First-principles data

formula; space group; case; functional; remark; result
monoclinic GaPV2O8; C2/m, monoclinic; in the AlGaV2O8 lattice; hybrid DFT (HSE06); -; net magnetic moment 0.17 μB per atom
orthorhombic Hf2ZrPd3Zn6; Imm2, orthorhombic; -; DFT-PBEsol; without LO-TO splitting; highest zone-center phonon frequency 220 cm⁻¹